Calculated properties

According to r²SCAN, TbScGe (space group I4/mmm) has a formation energy per atom of -0.85 eV atom⁻¹.
At the r²SCAN level, the hafnium digermanide(0001) surface (space group P6222) shows a vacuum work function of 3.92 eV.
At the r2SCAN+rVV10 level, the Hf3AlN(130) surface (space group Cmcm) shows a surface energy γ of 2.19 J/m².
According to r²SCAN, Lu2Sn2O7 (space group Fd-3m) has a lattice thermal conductivity along the most conductive direction at 300 K (BTE, r2SCAN) of 2.43 W m⁻¹ K⁻¹.
At the HSEsol level, HgIn4Te3 (space group P2/c) shows a magnetic moment per atom of 0.00 Bohr magnetons per atom.
According to Slack's formula on r2SCAN's elastic constants, chalcopyrite CuBS2 has a κ_lat at 300 K from Slack's equation of 15.96 W m⁻¹ K⁻¹.
At the r²SCAN level, the (101) facet of scheelite-type sodium rhenate(VII) shows a surface energy γ of 0.23 J/m².
At the r2SCAN's bands fitted to HSE06's (with spin-orbit coupling) level, HgAs2 (space group P63/mmc) shows an E_g used (HSE06+SOC, < 0 for band overlap) of -0.30 eV.